Calculated properties

We ran PBEsol ΔSCF on r²SCAN+rVV10 geometries on a surface In atom (bonded to 4 F and 2 O; 1.3 Å below the surface's top heavy atom) of fluorinated bixbyite In2O3(111), with 10.1 F per nm² (remark: its lab check passed, but had no case like this; one of several forms of this termination) and found that its core-level In 3d5/2 binding-energy shift (relative to the substrate's own line) is 1.02 eV.
We ran transition-state theory on ωB97M-V//r²SCAN+rVV10 with a CCSD(T) cluster correction on the reaction N-H* + SiH2I2 → N-SiH2I* + HI (first ligand exchange) on β-Si3N4(0001) with 6.0 NH2 and 6.0 NH per nm² (1.50 nm² cell) (remark: r2SCAN+rVV10 missed its lab check on barriers; the products lie above the transition state) and found that its log10 of the rate of crossing the barrier in s⁻¹ (from the gas at 1 Torr, per free site, 100 °C) is 3.5, its log10 of the rate of crossing the barrier in s⁻¹ (from the gas at 1 Torr, per free site, 200 °C) is 2.6, its log10 of the rate of crossing the barrier in s⁻¹ (from the gas at 1 Torr, per free site, 300 °C) is 2.0, its log10 of the rate of crossing the barrier in s⁻¹ (from the gas at 1 Torr, per free site, 400 °C) is 1.6, its log10 of the rate constant of crossing the barrier in s⁻¹ (from the adsorbed state, 100 °C) is 9.1 and its log10 of the rate constant of crossing the barrier in s⁻¹ (from the adsorbed state, 200 °C) is 9.8.